DFT results

Within DFT (r2SCAN), a dilute Pb solute in Y5Si3 (space group P6_3/mcm, hexagonal) is found to have a heat of solution of Pb on Si's site of -1.73 eV, a heat of solution of Pb on Si's site at saturation of 0.25 eV, a change of volume by one atom of Pb on Si's site of 12.1 Å³ and a binding energy of Pb on Si's site with a vacancy of 0.03 eV.